Computed values

RPBE//rev-vdW-DF2 run on elementary step CH3C(CH2)CH3* + * → CH3C(CH)CH3* + H* on Ru(0001) finished: activation energy (Ea) relative to the adsorbed reactant state = 0.28 eV, transition-state energy relative to the gas-phase reactant = 0.13 eV
PBEsol run on Ir(N) Σ11 (113)/[1-10] symmetric tilt grain boundary, fcc Ir host with N at the boundary, one impurity atom per 0.86 nm² (remark: the same calculation in r2SCAN missed its lab check) finished: lowest segregation energy, referenced to an interstitial site in bulk Ir (negative values favour segregation) = -0.61 eV
harmonic transition-state theory on optB88-vdW//rev-vdW-DF2 run on MoO2Br2(a) + AlH3(a) → AlH3Br(a) + MoO2Br(a) on a Mo(110) surface (remark: the same calculation in rev-vdW-DF2 missed its lab check on barriers; a bond is so stretched that an adsorbate may be little more than its pieces; the path may rise further; only an estimate, as no saddle converged) finished: lg(k_rev/s⁻¹) at 300 °C, site-normalised, unit coverages = 5.6
r2SCAN run on polar orthorhombic (Pca21) HfO2 with Sr on 3.12% of the cation sites and compensating vacancies on 1.56% of the O sites, (111) film at -2% biaxial strain, one quasi-random Hf31SrO63 cell (remark: not checked against measurements) finished: cell length a = 5.213 Å, lattice parameter b = 5.000 Å, c = 5.050 Å
transition-state theory on r²SCAN+rVV10 run on hydroxylated m-ZrO2(-111), bridging OH coverage 4.5 nm⁻², tetrakis(dimethylamido)hafnium adsorbed on a full inhibitor layer of (dimethylamino)trimethylsilane (bound by SiMe3(NMe2) + H* → SiC3H9* + C2H7N; 3.0 per nm²), 1.33 nm² slab cell, gas phase at 10 Pa (remark: not checked against measurements; with estimated vibrations) finished: log10 θ_mol,eq (fractional, non-reactive) at 250 °C = -9.4
transition-state theory on optB88-vdW//r²SCAN+rVV10 run on amorphous SiO2 with 4.1 OH/nm², reaction O-[C3H9Si]* + Ru(dmpd)2 → O-Ru(dmpd)* + [C3H9Si]dmpd (Ru(dmpd)2 = bis(2,4-dimethylpentadienyl)ruthenium) at a full inhibitor layer of (dimethylamino)trimethylsilane (bound by SiMe3(NMe2) + H* → SiC3H9* + C2H7N; 2.8 per nm²), less one molecule per cell,, 1.45 nm² slab cell, gas phase at 10 Pa (remark: not checked against measurements; from a constrained structure, not a true saddle; one patch of a glass that a learned potential made; the slab has a lower form; with estimated vibrations) finished: base-10 logarithm of the unimolecular rate constant from the adsorbed state in s⁻¹ at 250 °C = -13.9
harmonic transition-state theory on optB88-vdW//rev-vdW-DF2 run on surface reaction CHOH* → HCO* + H* on the Ni-terminated δ-Ni2Si(100) surface (axes b < a < c) (remark: the same calculation in rev-vdW-DF2 missed its lab check on barriers) finished: log10 of the forward rate constant in s⁻¹ at 200 °C = 9.4, log10 of the forward rate constant in s⁻¹ at 300 °C = 10.1, log10 of the forward rate constant in s⁻¹ at 400 °C = 10.5, lg(k_rev/s⁻¹) at 300 °C, site-normalised, unit coverages = 5.3
r²SCAN on r²SCAN+rVV10 geometries run on hydroxylated m-HfO2(-111) slab with 2.3 singly coordinated and 2.3 bridge-bonded OH groups per nm² of surface, surface Hf atom (bonded to 7 O; 1.6 Å below the adsorbate-free surface's top heavy atom) beside intact adsorbed acetone, adsorbed at a surface density of 0.76 × 10¹⁴ per cm² (remark: a bond of the surface opens) finished: Hf Bader charge (ground state) = 2.68 e, q_Bader(Hf) with the core hole (hole charge included) = 2.83 e
PBE0-D3(BJ)/SMD//B3LYP-D4 run on the aqueous cleavage of the Si-N bond of Si(OH)2F-NHSiH3 (a cluster model of silicon nitride) by H3PO4, 3 further explicit waters, etchant at 1 mol/L, associative path (remark: this method missed its lab check) finished: free energy of the product complex with respect to the isolated reactants at 25 °C = -35.0 kJ/mol
scalar-relativistic r²SCAN run on an isolated pair of neutral Mg and Os atoms, lowest electronic state found, the interaction energy over the bare nuclei's repulsion (remark: not checked against measurements; lacks spin-orbit coupling, which matters here) finished: screening function φ(1.5 Å) = 0.00142, screening function φ(1.6 Å) = 0.000983, screening function φ(1.8 Å) = 0.000427, screening function φ(2 Å) = 5.6e-05, screening function φ(2.2 Å) = -0.000148, screening function φ(2.4 Å) = -0.000241
HISS run on peroxide O-O bond arising from self-trapping of holes (net charge +2) in InGaZnO4 glass cooled at 3 K ps⁻¹, on atoms within a few Å of an O site at the top of the valence band, originally bonded to Ga at 1.86 Å, Zn at 2.01 Å, Ga at 2.08 Å, Zn at 2.16 Å, Fermi level at the conduction band minimum, against the perfect film (remark: a learned potential made the glass; not checked against measurements, and a related check on crystals missed; one site in one model; includes a lasting rearrangement of the glass) finished: E_form, charge state +2 = 4.67 eV
transition-state theory with Eckart tunneling on ωB97M-V//ωB97X-D3(BJ) run on gas-phase ligand exchange Rh(Me-amd)(CO)2 + BH3 → RhH(CO)2 + BH2N(C(CH3)(NCH3))(CH3), Me-amd: N,N'-dimethylacetamidinate (remark: not checked against measurements; in ωB97M-V at 300 °C it's limited by collisions, so only an upper bound; overstated, as the saddle lies below the reactants; the pair may be trapped as a complex) finished: log10 of the per-collision reaction probability at 100 °C in the high-pressure limit = 0.0, log10 of the per-collision reaction probability at 200 °C in the high-pressure limit = 0.0, log10 of the per-collision reaction probability at 300 °C in the high-pressure limit = 0.0, log10 of the per-collision reaction probability at 400 °C in the high-pressure limit = 0.0
ωB97X-D3(BJ) run on reactant complex of the gas-phase ligand exchange Ru(EtCp)2 + AlCl3 → Ru(EtCp)Cl + Al(EtCp)Cl2, multiplicity = 1 finished: interatomic distance R(Ru-C) for the bond cleaved during the reaction = 2.14 Å, Mayer bond order (MBO) of the Ru–C bond cleaved during the reaction = 2.24, interatomic distance R(Al-Cl) for the bond cleaved during the reaction = 2.10 Å, Mayer bond order (MBO) of the Al–Cl bond cleaved during the reaction = 1.17, Ru–Cl separation for the bond created by the reaction = 5.03 Å, Ru–Cl Mayer BO (bond made in the reaction) = 0.00
RPBE on r²SCAN+rVV10 geometries run on short-circuited TiN(111)/Hf0.5Zr0.5O2(001)/TiN(111) capacitor with a polar Pca2_1 film and Ti-terminated electrodes, 8 cation planes thick, ordered alloy, rock-salt TiN strained to fit the film, abrupt single-domain model, polarization counted from cubic fluorite, with 1 O removed for each outermost cation at its top interface, at the bottom electrode (remark: the same calculation in r2SCAN+rVV10 missed its lab check; a band edge is near the Fermi level in r2SCAN+rVV10, so carriers may spill into the film; includes any change in the interface's bonding) finished: electron barrier with polarization pointing away from the electrode minus that with it pointing toward the electrode = 0.27 eV
transition-state theory on r²SCAN+rVV10 run on clean Cu(111), RuO4 adsorbed on a full inhibitor layer of methanesulfonic acid (bound by MeSO3H → CH3SO3* + ½ H2; 5.4 per nm²), less one molecule per cell,, simulation cell cross-section 1.48 nm² (remark: not checked against measurements; the inhibitors move aside, over an unknown barrier; the reference layer relaxed to a lower form; with estimated vibrations) finished: kB T² d ln k_des/dT for molecular desorption at 250 °C = 2.02 eV, log10 of the frequency factor for molecular desorption in s⁻¹ at 250 °C = 17.0, log10 of the rate constant for non-dissociative desorption in s⁻¹ at 150 °C = -7.1, log10 of the rate constant for non-dissociative desorption in s⁻¹ at 250 °C = -2.5, log10 of the rate constant for non-dissociative desorption in s⁻¹ at 350 °C = 0.7
PBEsol on rescaled r²SCAN geometries run on tetragonal MoSi2 [I4/mmm, #139], suspended (001)-oriented film, 0.78 nm in thickness,, 6-atomic-layer slab, both surfaces Si-terminated, unrelaxed spacing of 1.29 Å to the subsurface Mo layer, ordered F adlayer (9.7 atoms/nm²) on the top surface, T = 300 K, transport along [010] (remark: not checked against measurements) finished: ballistic conductance per unit width at E − EF = -0.2 eV = 5.36 G₀/nm, ballistic conductance per unit width at E − EF = -0.1 eV = 5.20 G₀/nm, ballistic conductance per unit width at E − EF = +0.1 eV = 8.03 G₀/nm, ballistic conductance per unit width at E − EF = +0.2 eV = 5.88 G₀/nm